Ba2GaUO6 (space group Fm-3m, #225) by r2SCAN+U => mean Bader charge (Ba) 1.58 e, mean Bader charge (Ga) 1.99 e, mean Bader charge (U) 2.73 e, mean Bader charge (O) -1.31 e
Fe2Ni5Cu (space group I4/mmm, #139) by r²SCAN => mean Bader charge (Fe) 0.51 e, mean Bader charge (Ni) -0.19 e, mean Bader charge (Cu) -0.10 e
Li2MoBr6 (space group R-3, #148) by r2SCAN+U+rVV10 => mean Bader charge (Li) 0.91 e, mean Bader charge (Mo) 1.73 e, mean Bader charge (Br) -0.59 e
La3Au4Ga7 (space group C2/m, #12) by r²SCAN => mean Bader charge (La) 1.55 e, mean Bader charge (Au) -1.21 e, mean Bader charge (Ga) 0.03 e
Li2O (space group P42/mnm, #136) by r²SCAN => mean Bader charge (Li) 0.87 e, mean Bader charge (O) -1.75 e
La2Pd4AuSb3 (space group P-4m2, #115) by r²SCAN => mean Bader charge (La) 1.65 e, mean Bader charge (Pd) -0.62 e, mean Bader charge (Au) -0.53 e, mean Bader charge (Sb) -0.09 e
TiV2Al (space group F-43m, #216) by r²SCAN => mean Bader charge (Ti) 0.87 e, mean Bader charge (V) -0.06 e, mean Bader charge (Al) -0.76 e
SrAg2InSe4 (space group I-42m, #121) by r2SCAN+rVV10 => mean Bader charge (Ag) 0.36 e, mean Bader charge (Sr) 1.55 e, mean Bader charge (In) 1.11 e, mean Bader charge (Se) -0.84 e
Sr2AgIn7 (space group P-4m2, #115) by r²SCAN => mean Bader charge (Sr) 1.41 e, mean Bader charge (Ag) -0.52 e, mean Bader charge (In) -0.33 e
Ba2AgS2I2 (space group I4/mmm, #139) by r2SCAN+rVV10 => mean Bader charge (Ag) 0.51 e, mean Bader charge (Ba) 1.50 e, mean Bader charge (S) -1.01 e, mean Bader charge (I) -0.75 e
Fr2GeTe3O12 (space group R-3m, #166) by r²SCAN => mean Bader charge (Fr) 0.93 e, mean Bader charge (Ge) 2.62 e, mean Bader charge (Te) 3.50 e, mean Bader charge (O) -1.25 e
Sc2VCo2 (space group C2/c, #15) by r²SCAN => mean Bader charge (Sc) 1.48 e, mean Bader charge (V) 0.26 e, mean Bader charge (Co) -1.61 e
EuMnSbF (space group P4/nmm, #129) by r²SCAN => mean Bader charge (Eu) 1.58 e, mean Bader charge (Mn) 0.62 e, mean Bader charge (Sb) -1.34 e, mean Bader charge (F) -0.86 e
KFeRhSe3 (space group P-1, #2) by r²SCAN => mean Bader charge (K) 0.82 e, mean Bader charge (Fe) 0.79 e, mean Bader charge (Rh) 0.34 e, mean Bader charge (Se) -0.65 e
YBi2TaO7 (space group Imma) by r²SCAN => mean Bader charge (Y) 2.27 e, mean Bader charge (Bi) 2.00 e, mean Bader charge (Ta) 3.05 e, mean Bader charge (O) -1.33 e
KAgZnS2 (space group Cmme) by r2SCAN+rVV10 => mean Bader charge (K) 0.85 e, mean Bader charge (Ag) 0.26 e, mean Bader charge (Zn) 0.91 e, mean Bader charge (S) -1.01 e